DFT results

We ran HSE06 on r2SCAN+rVV10 geometries on orthorhombic antipolar Hf₀.₇₅Zr₀.₂₅O₂ (space group No. 61, Pbca) containing titanium on 6.25% of its cation sites (stress-free, one quasi-random Hf23Zr7Ti2O64 cell) (remark: not checked against measurements) and found that its calculated band gap E_g (counting any defect levels) is 4.7 eV.